Simulation summary

Cu2Al3 [P-3m1], stoichiometric crystal by r2SCAN + transition-state theory with r2SCAN vibrations (remark: this method missed its lab check on diffusion in compounds; a lower path may exist) => E_a of the formula-unit net-transport diffusivity (not tracer) at 300 °C, ⊥ c 1.52 eV, log10 D of whole formula units (D in cm²/s, net transport, not tracer) at 100 °C, perpendicular to the c axis -21.3, log10 D of whole formula units (D in cm²/s, net transport, not tracer) at 300 °C, perpendicular to the c axis -14.2, log10 D of whole formula units (D in cm²/s, net transport, not tracer) at 400 °C, perpendicular to the c axis -12.2, D_0 for net transport of whole formula units (not tracer), ⟂ c 0.1 cm²/s, ΔV* of the net-transport diffusivity of whole formula units (not tracer), in the basal plane 1.00 atomic volumes
the gas-phase dissociation Ta(NtBu)H2⁻ → Ta(NtBu)H + H⁻ by ωB97M-V//ωB97X-D3(BJ) (remark: not checked against measurements; a ground state's spin is unsure; spin-contaminated; lacks the spin-orbit correction) => E_diss at 0 K 3.49 eV